Calculated properties

Calculations on the elementary step SiHF₃* → SiF₃* + H* on Si-terminated MoSi₂(101̄1) (hexagonal phase) with RPBE//rev-vdW-DF2 (remark: the saddle is mainly another motion than the bond's breaking) yield a transition-state energy relative to the adsorbed reactant of 0.71 eV and an apparent activation energy relative to the gas-phase reactant of 0.78 eV.

With optB88-vdW//rev-vdW-DF2, we obtain for the reaction Cu(acac)* → Cu* + acac* on Cu(111) (acac: acetylacetonate) (remark: the same calculation in rev-vdW-DF2 missed its lab check) a transition-state energy relative to the adsorbed reactant of 0.62 eV.

With optB88-vdW//rev-vdW-DF2, we obtain for the elementary step CH₃NCH₂* + * → CH₃N* + CH₂* on Al-terminated Al₃Ta(110) (remark: the same calculation in rev-vdW-DF2 missed its lab check) a transition-state energy relative to the adsorbed reactant of 0.96 eV and an apparent activation energy relative to the gas-phase reactant of -0.64 eV.

With rev-vdW-DF2, we obtain for the reaction CH3CH* → CH2CH* + H* on Si-terminated tetragonal WSi2(112) (remark: this method missed its lab check; the surface itself rearranges) a transition-state energy relative to the adsorbed reactant of 1.13 eV.

With optB88-vdW//rev-vdW-DF2, we obtain for the reaction Ru(C6H6)(chd)* → Ru(chd)* + C6H6* on Ru(0001) precovered with 5.0 O per nm² (1.59 nm² cell, chd: 1,3-cyclohexadiene) (remark: the same calculation in rev-vdW-DF2 missed its lab check on clean surfaces' barriers; DFT didn't follow the whole path; the saddle is mainly another motion than the bond's breaking) a transition-state energy relative to the adsorbed reactant of 1.21 eV.

Calculations on the reaction Ir(EtCp)(cod)* → Ir(cod)* + (EtCp)* on Ir(111) precovered with 3.7 NH per nm² (1.61 nm² cell, cod: 1,5-cyclooctadiene) with rev-vdW-DF2 (remark: this method missed its lab check on clean surfaces' barriers; the search may have missed a lower arrangement of the layer; the saddle is mainly another motion than the bond's breaking) yield a transition-state energy relative to the adsorbed reactant of 1.42 eV.

Calculations on the reaction Mo(N(CH3)2)* → Mo* + N(CH3)2* on Si-terminated Mo5Si3(110) with optB88-vdW//rev-vdW-DF2 (remark: the same calculation in rev-vdW-DF2 missed its lab check) yield a transition-state energy relative to the adsorbed reactant of 1.36 eV.

With r²SCAN+rVV10//rev-vdW-DF2, we obtain for the NH₂NH* fragmentation step giving NH₂* + NH* on an Mo(111) slab (remark: the same calculation in rev-vdW-DF2 missed its lab check) a transition-state energy relative to the adsorbed reactant of 0.44 eV.

With RPBE//rev-vdW-DF2, we obtain for the reaction Rh(acac)* → Rh(CH3C(O)CHC(CH2)O)* + H* on Si-terminated MnP-type RhSi(011) (axes b < a < c) (acac: acetylacetonate) (remark: the barrier may be too low, as DFT didn't follow the whole path) a transition-state energy relative to the adsorbed reactant of 0.54 eV.

With rev-vdW-DF2, we obtain for the CNCNC* fragmentation step giving CNC* + CN* on an Ni(111) slab (remark: this method missed its lab check) a transition-state energy relative to the adsorbed reactant of 0.70 eV.

Calculations on the reaction cyclo[CCHCHCHCH]* → cyclo[CCCHCHCH]* + H* on Si-terminated PtSi(011) (axes b < a < c) with rev-vdW-DF2 (remark: this method missed its lab check) yield a transition-state energy relative to the adsorbed reactant of 1.33 eV.

With r²SCAN+rVV10//rev-vdW-DF2, we obtain for the reaction cyclo[CCHCHCHCHCH]* → CHCHCHCHCHC* on Al-terminated γ-TiAl(110) (remark: the same calculation in rev-vdW-DF2 missed its lab check; the slab's lower magnetic state isn't used) a transition-state energy relative to the adsorbed reactant of 0.56 eV.